Computed values

Q: What does OFR2 give for Mg₄NiCu₂ [R3̄m, no. 166] (remark: doubtful: it includes the strain energy of another functional's geometry)?
A: The formation energy per atom is -0.04 eV atom⁻¹.

Q: What does r²SCAN+rVV10 give for Ti3Co2Si3 [Cmcm]?
A: The electronic density of states near the Fermi level (within about 0.4 eV) is 0.731 states/eV per atom.

Task: estimate the WC result for BaMgBi₂O₅ [Immm, no. 71].
Answer: formation energy per atom -2.03 eV atom⁻¹

Task: estimate the BEEF-vdW result for TiCr₂Pt₉ [P4/mmm, no. 123].
Answer: electronic density of states near the Fermi level (within about 0.4 eV) 0.877 states/eV per atom, spin polarization P close to the Fermi level 50.23 % and largest single-site spin moment (m_max) 2.884 μ_B

Q: What does AM05 give for the (101̄0) face of La₃Pt₂CuIn₃ [P6̄2m, no. 189] (20.0-Å-thick slab)?
A: The WF is 2.24 eV.

Q: What does DD-r²SCANH give for Rb₂LaBiSe₄ [P2/m, no. 10] (remark: doubtful: the result may have an error that comes from the set-up or the analysis)?
A: The calculated widest gap in the density of states around EF is 2.770 eV and the calculated electronic gap between occupied and empty levels is 2.770 eV.

Task: estimate the PBEsol result for ZrTi₄Co [P4/mmm, no. 123].
Answer: a 2.950 Å and c 11.13 Å

Q: What does r2SCAN give for Tl substituting for Cd in CdSnO3 [Pnma] (1 in 8)?
A: The a is 5.620 Å, the b lattice parameter is 7.938 Å, the c is 5.501 Å, the average bond length at the dopant site (8 nearest neighbors) is 2.560 Å and the relative change in mean atomic volume is 1.245 %.

Q: What does r2SCAN give for a neutral Ni monovacancy (V_{Ni}) in Pt₃NiAl₄ [P4/mmm, no. 123] (32 atoms per supercell)?
A: The electronic density of states near the Fermi level (within about 0.4 eV) is 0.365 states/eV per atom.

Task: estimate the vdW-DF3-opt2 result for the (112̄0) face of Ca₂Au₂PSb [P3m1, no. 156] (8.9-Å-thick slab) (remark: doubtful: it includes the strain energy of another functional's geometry).
Answer: E_surf 0.77 J/m²

Q: What does HSE06 give for a neutral interstitial Ar atom (Arᵢ) in SrYAgSe₃ [C2/m, no. 12] (36 atoms per supercell)?
A: The calculated widest gap in the density of states around EF is 1.625 eV and the calculated electronic gap between occupied and empty levels is 1.625 eV.

Task: estimate the LDA result for Mo substituting for Ta (Mo_{Ta}) in TaWSi [Pnma, no. 62] (substituted fraction x = 1/8) (remark: doubtful: it includes the strain energy of another functional's geometry).
Answer: substitution energy E_sub 0.71 eV

Q: What does r2SCAN give for a neutral interstitial H atom (Hᵢ) in Cd₄FeOSe₄ [I4̄, no. 82] (30 atoms per supercell)?
A: The maximum atomic displacement in the host lattice is 1.033 Å.

Q: What does HSE06 give for WAs₂ [C2/m, no. 12]?
A: The electronic density of states near the Fermi level (within about 0.4 eV) is 0.293 states/eV per atom.

Task: estimate the r2SCAN result for the (100) face of Ag₂CuSnSe₄ [I4̄2m, no. 121] (8.5-Å-thick slab).
Answer: average nearest-neighbor distance 2.493 Å, geometric slab thickness excluding atomic radii 8.656 Å and closest atom–atom distance 2.390 Å

Q: What does r2SCAN give for the (010) surface of Cs2CaClI3 [Immm] (9.1 Å film)?
A: The calculated band gap is 4.25 eV.

Q: What does r2SCAN give for the (100) face of InAlAsSb [Pmmn, no. 59] (17.5-Å-thick slab)?
A: The WF is 4.15 eV.

Q: What does rVV10 give for a sheet of VSnPt2Se8 [C2/m] (2 layers)?
A: The E_vac − E_VBM is 5.32 eV.

Q: What does r2SCAN give for neutral antisite Al on the Co sublattice (Al_{Co}) in Ti₂Mn₂Co₂GaAl [P4̄m2, no. 115] (32-atom cell, μi = μi(pure element)) (remark: doubtful)?
A: The defect formation energy is 0.57 eV.

Task: estimate the HSE06 result for CsGaBr4 [Pnma].
Answer: volume per atom 41.2 Å³/atom

Task: estimate the r2SCAN result for a neutral V vacancy (8-fold site) in Ta3V7Ge6 [P-62m] (32-atom cell).
Answer: electronic density of states near the Fermi level (within about 0.4 eV) 0.666 states/eV per atom

Q: What does PBEsol give for the (100) face of Co₂Pt [C2/m, no. 12] (3.9-Å-thick slab)?
A: The WF is 4.82 eV.

Q: What does HSE06 give for CeAgAs₂ [P4/nmm, no. 129]?
A: The calculated band gap is 0.00 eV.

Task: estimate the SCAN+rVV10 result for Pb substituting for Li (Pb_{Li}) in trirutile Li₂GeF₆ (substituted fraction x = 1/8).
Answer: total spin moment ms of the cell 1 μ_B and largest single-site spin moment (m_max) 0.420 μ_B